First-principles data

According to r2SCAN meta-GGA, MgAl2TiO6 (Pna21) has a formation energy per atom of -3.25 eV atom⁻¹.

At the r2SCAN meta-GGA level, CCa3Se (#62) shows a theoretical density of 2.95 g/cm³, a decomposition energy ΔE_d (compound minus competing phases) of 243 meV atom⁻¹ and a cohesive energy E_c of 4.06 eV atom⁻¹.

According to a search for other structures (r2SCAN, from learned potentials' guesses), AsGa2Ni3 (#62) has an energy difference E(lowest other structure found) − E(crystal) of -13 meV atom⁻¹.

At the r2SCAN meta-GGA level, C3CoNb3 (#123) shows a largest atomic magnetic moment of 1.12 μ_B, a saturation magnetization of 0.16 T, an unsigned degree of spin polarisation at E_F of 18 % and an E(lowest non-FM order) − E(FM) of 10.6 meV per magnetic atom.

According to r2SCAN meta-GGA, Ti2Ru2Si (P63/mmc) has a calculated minimum vertical gap between the valence and conduction bands of 0.37 eV.

At the r2SCAN meta-GGA level, In2N (#129) shows a theoretical density of 6.88 g/cm³, a decomposition energy ΔE_d (compound minus competing phases) of 344 meV atom⁻¹, a cohesive energy E_c of 2.92 eV atom⁻¹ and an electronic density of states at the Fermi level N(E_F) of 0.27 per eV per atom.

At the HSE06 hybrid DFT level, NiSc3O6 (P-1) shows a formation energy per atom of -3.04 eV atom⁻¹.

According to r2SCAN meta-GGA, Bi3O12RuSr2 (#12) has a largest atomic magnetic moment of 1.44 μ_B, a saturation magnetization of 0.00 T and an E(lowest non-FM order) − E(FM) of -78 meV per magnetic atom.

At the PBEsol+DMFT at 600 K with a fixed double counting level, Pd4SbSc2Te3Ti (#111) (double counting: fixed, bands: pbesol, kelvin: 600) shows a magnetic-ion PDOS normalized to the total DOS at the poorer DMFT gap edge (0 when the gap is absent or determined by a wide band) of 0.00 %.

At the r2SCAN+rVV10 level, S5SbSc2 (#164) shows a formation energy per atom of -1.24 eV atom⁻¹.

According to r2SCAN meta-GGA, perovskite calcium metaplumbate has a formation energy per atom of -1.95 eV atom⁻¹.

At the r2SCAN+rVV10 level, the (0 0 1) facet of Cu2GeS6Sb2 (#8) shows a surface energy of 0.40 J m⁻².

According to r2SCAN meta-GGA, FePd7 (#139) has a volume of 14.7 Å^3/atom.

At the r2SCAN meta-GGA level, GeMnO4 (#84) shows a largest atomic magnetic moment of 2.43 μ_B, a saturation magnetization of 0.00 T and an E(lowest non-FM order) − E(FM) of -32 meV per magnetic atom.

At the r2SCAN+rVV10 level, Fe3TaSe5 (P3m1) shows a volume of 21.0 Å^3/atom.

According to GGA-PBEsol, B2NiOs4Sc2V (#127) has a bulk modulus of 264 GPa.